Computed values

At the DFT (r2SCAN) level, P impurity at the Σ7 (321)[-111] symmetric tilt grain boundary of face-centered cubic Cu (most stable interstitial site, one solute atom per 0.96 nm²) (remark: this method missed its lab check) shows an E_seg relative to a substitutional site in bulk Cu (negative if bound) of -0.33 eV.
According to DFT (r2SCAN), interfacial Zn at coincident Cu(001)/TiN(001) (substituting on the most open Cu site, one solute atom per 0.83 nm², matched at 13:9 surface cells, rotated by 33.7°, TiN strained by 1.5% and 1.5%) (remark: not checked against measurements; an idealized interface, with no sites tried inside the TiN) has an E_seg relative to a substitutional site in bulk Cu (negative if bound) of -0.13 eV.